First-principles data

With PBEsol ΔSCF on r2SCAN+rVV10 geometries, we obtain for a surface Zn atom (bonded to 3 O, and to N of the adsorbate; 1.6 Å below the adsorbate-free surface's top heavy atom) beside reacted Ti(NMe2)4 (split into C6H18N3Ti (on O and Zn) and C2H6N (on Ga)) on clean amorphous InGaZnO4 surface (adsorbed at an areal density of 0.86/nm²) (remark: its lab check passed, but had no case like this; one small patch, and a learned potential made the glass; other products may be lower) a core-level Zn 2p3/2 binding-energy shift (relative to the substrate's own line) of -0.05 eV.
Calculations on the reaction O-H* + MoCl5 → O-MoCl4* + HCl at a full inhibitor layer of (3-aminopropyl)triethoxysilane (bound by APTES + H* → SiC7H18NO2* + C2H6O; 1.4 per nm²) on amorphous SiO2 with 4.1 OH/nm² (surface cell area 1.45 nm²) with r2SCAN+rVV10 (remark: an unconfirmed saddle; one patch of a glass that a learned potential made; the slab has a lower form) yield a Bader charge of the reacting Mo atom at the transition state of 2.23 e and a Bader charge of the reacting Cl atom at the transition state of -0.58 e.